Crystal, Space group, Method, Remark, SHG coefficient d14 [pm/V]
MgGa2Te4, No. 121, r²SCAN, signs depend on the cell's orientation, -67.3